First-principles data

The Bi_Ca defect in CaMnF₅ in C2/c, monoclinic (site fraction 1/4) was studied in DFT (r2SCAN) (remark: not the ground state), where its a equals 9.018 Å, its cell length b equals 6.669 Å, its cell length c equals 7.632 Å, its mean distance between the dopant and its 7 nearest neighbours equals 2.326 Å and its ΔV/V (per-atom volumes) equals 2.559 %.
an AgInSeTe(0 1 0) slab in Cc, monoclinic (13.3 Å thick) was studied in DFT-PBEsol, where its surface energy γ equals 0.29 J/m².
Mo substituting for In in In2Si2O7 in C2/m (1 in 6) was studied in PBEsol+DMFT, where its long-time d-shell moment in the paramagnet (maximum over sites) equals 2.828 μ_B and its largest instantaneous d-electron local moment equals 2.975 μ_B.
The Ag_Pd defect in TiPdZn₂ in F-43m, cubic (site fraction 1/8) was studied in hybrid DFT (HSE06), where its ΔE_sub equals 1.63 eV.
The neutral Ga_Al defect (site 5 of 6) in GaAl₆N₃P₄ in R3m, rhombohedral (42 atoms/cell) was studied in HISS, where its theoretical widest band gap in the vicinity of the Fermi level equals 0.492 eV and its theoretical occupied-unoccupied gap equals 0.492 eV.
Within PET-MAD-S 1.6 (machine-learned potential), Ti2Mo5 in R-3m is found to have a VRH shear modulus G of 72.82 GPa, a Young's modulus (Voigt–Reuss–Hill average) of 191.7 GPa, an elastic constant C11 of 263.7 GPa, an elastic constant C12 of 121.5 GPa, an elastic constant C13 of 133.9 GPa and an elastic constant C33 of 260.8 GPa.
The (010) surface of Sn5Se6 in C2/m (6.1 Å film) was studied in SevenNet-l3i5 (machine-learned potential), where its surface energy γ equals 0.52 J/m².
Within hybrid DFT (HSE06), Ca₄Ir₄SO₁₃ in C2, monoclinic (large pair separation) is found to have a density of states N(E) averaged over approximately E_F ± 0.4 eV of 0.400 states/eV per atom.
Hf7Ta in Im-3m was studied in DFT-PBEsol, where its atomic volume equals 20.7 Å³/atom.
Within DFT (r2SCAN), the Pb_In defect (site 2 of 3) in In₃Ga₄AlN₈ in R3m, rhombohedral (site fraction 1/9) is found to have a ΔE_sub of 2.46 eV.
a HfNb₂P(0 1 0) slab in Cmcm, orthorhombic (9.8 Å thick) was studied in DFT-PBEsol, where its theoretical band gap equals 0.00 eV.
Within DFT (r2SCAN), Ni3AgSn2Sb in Cm is found to have an E_f of -0.06 eV atom⁻¹.
The neutral Oᵢ defect in RaHfO₃ in Pm-3m, cubic (35-atom cell, μ_i = μ_i(pure element)) was studied in rMS-RPBEl (remark: doubtful: it includes the strain energy of another functional's geometry), where its defect formation enthalpy ΔH_f equals 4.16 eV.
Within PET-OMAD-S (machine-learned potential), La2AuAl6Ge4 in R-3m is found to have an elastic constant C44 of 36.67 GPa, a Poisson's ratio (Hill) of 0.330, a polycrystalline longitudinal elastic wave velocity v_l of 4.505 km/s, a v_t (polycrystal) of 2.269 km/s and a Θ_D (elastic) of 274.4 K.
The (0 1 0) facet of cobalt pyrovanadate (Co₂V₂O₇) in C2/m, monoclinic (8.5 Å thick) was studied in HSEsol, where its ionization potential equals 7.21 eV.
a La₂PtAs(1 1 0) slab in Cmcm, orthorhombic (8.1 Å thick) was studied in DFT (r2SCAN), where its density of states N(E) averaged over approximately E_F ± 0.2 eV equals 0.748 states/eV per atom.